Simulation summary

HSE06 hybrid DFT run on GaMgLa3S7 [P6_3] finished: net magnetization = 0.0 μ_B/atom
r2SCAN meta-GGA run on IrRuNbSi [Cmc2_1] finished: net magnetization = 0.0 μ_B/atom
GGA-PBE run on double perovskite CaBa2TeO6 finished: net magnetization = 0.0 μ_B/atom
r²SCAN+rVV10 run on Pb2KBr5 [I4/mcm] finished: net magnetization = 0.0 μ_B/atom
PBE0 run on HgPbBaF6 [P-6] finished: net magnetization = 0.0 μ_B/atom
PBE+U run on Fe3Na2O5 [P-3m1] (remark: the magnetic order is undecided) finished: net magnetization = 0.4 μ_B/atom
GGA-PBE run on CoSi3P3 [Cm] finished: net magnetization = 0.0 μ_B/atom
r²SCAN+rVV10 run on In4CaCl6 [P4/mnc] finished: net magnetization = 0.0 μ_B/atom